DFT results

bare Al(111), band of the antisymmetric Ru-C stretch of CH bonded to two C and Ru (mixed with the skeletal bend at CH bonded to two C and Ru; 2 modes per cell) at the reacting site after the step RuCp2 → Ru(C5H5)* + C5H5*, 1.1 nm² cell by r²SCAN+rVV10 (remark: the product may have lower forms) => average length of the bonds undergoing the stretching vibration 2.258 Å, bond-projected interatomic force constant in Cartesian coordinates 4.2 eV/Å², fraction of the band's vibrational character from the assigned motion 67 %
bare Ru(0001), band of the antisymmetric Ru-O stretch of O bonded to two Ru (one mode per cell) at the reacting site after the step RuO4 → RuO3* + O*, 1.0 nm² cell by r²SCAN+rVV10 (remark: the product may have lower forms) => average length of the bonds undergoing the stretching vibration 1.926 Å, bond-projected interatomic force constant in Cartesian coordinates 11.1 eV/Å²
amorphous InGaZnO4 with 6.9 OH/nm², band of the antisymmetric Mo-O stretch of O bonded to Mo (one mode per cell) at the reacting site before the step O-MoO2Cl* + H2O → O-MoO2(OH)* + HCl (earlier: MoO2Cl2 binds at O-H and loses Cl as HCl), 1.2 nm² cell by r²SCAN+rVV10 (remark: one small patch, and a learned potential made the glass) => average length of the bonds undergoing the stretching vibration 1.708 Å, bond-projected interatomic force constant in Cartesian coordinates 43.3 eV/Å²
H-terminated Si(100)-(2×1) (one H per dimer atom), band of the antisymmetric Mo-Cl stretch of Cl bonded to Mo (mixed with the motion of the slab's own bonds; 2 modes per cell) at the reacting site after the step Si-H* + MoOCl4 → Si-MoOCl3* + HCl, 1.2 nm² cell by rev-vdW-DF2 (remark: the product may have lower forms) => average length of the bonds undergoing the stretching vibration 2.315 Å